Calculated properties

Crystal	Symmetry	System	Method	Remark	Result
Ga2AlB2P5	R3m	R3m ordering, 36% unlike pairs	GAM	doubtful: it includes the strain energy of another functional's geometry	relative energy vs. the R3m ordering with 14% heteroatomic pairs 4.926 meV atom⁻¹
IrWO4	I41md	[100] axis strained uniaxially by -1.6%	r²SCAN	doubtful	energy relative to the unstrained structure 3.208 meV atom⁻¹
anti-CdI2-type Ti2O	-	-	r2SCAN+rVV10	-	DOS near EF (about ±0.2 eV) 0.323 states/eV per atom; mean Fermi speed 4.218 10⁵ m/s
Y3LuS4Te2	P1	chemically ordered, C2	GGA-PBEsol	-	average volume per atom 28.7 Å^3/atom
NS2	P-1	at 4.5 GPa	DD-r2SCANH	-	theoretical smallest direct gap 2.246 eV
AlInSe2	R3m	-	r²SCAN	-	average volume per atom 23.3 Å^3/atom
Y2FeAu	P4/mmm	under biaxial strain of -1.5% in the (001) plane	HSE	doubtful	net spin moment 0.50 Bohr magnetons per atom
SrPd2AsP3	Imm2	under biaxial strain of -0.8% in the (010) plane	PET-OMat-S (machine-learned potential)	-	energy relative to the unstrained structure 1.155 meV atom⁻¹; average in-plane stress (tensile positive) -1.155 GPa